Calculated properties

With r2SCAN+rVV10 shifted to the HSE06 gap, we obtain for C3H5N2NaO4S (space group P21/c, No. 14) a refractive index at long wavelengths of 1.64, an electronic permittivity of 2.70, a refractive index at 589 nm of 1.66, a birefringence at long wavelengths of 0.121, a birefringence at 589 nm of 0.131 and a Abbe number of 45.
With r2SCAN+U shifted to the HSE06 gap, we obtain for Na2FeAtO6 (space group P21/c) a refractive index at long wavelengths of 2.54, an electronic permittivity of 6.47, a refractive index at 589 nm of 3.33, a birefringence at long wavelengths of 0.112, a birefringence at 589 nm of 0.093 and an onset of direct absorption at 1 per μm of 1.77 eV.
Calculations on RbTmSnI6 (space group P312, No. 149) with r2SCAN+rVV10 shifted to the HSE06 gap yield a refractive index at long wavelengths of 2.10, an electronic permittivity of 4.39, a refractive index at 589 nm of 2.22, a birefringence at long wavelengths of 0.071, a birefringence at 589 nm of 0.105 and a Abbe number of 11.
With r2SCAN+rVV10 shifted to the HSE06 gap, we obtain for stibnite-type Bi2S3 a refractive index at long wavelengths of 3.43, an electronic permittivity of 11.7, a refractive index at 589 nm of 4.15, a birefringence at long wavelengths of 0.284, a birefringence at 589 nm of 0.537 and an onset of direct absorption at 1 per μm of 2.17 eV. In experiments on it, the electronic permittivity is 10.9 (orthorhombic).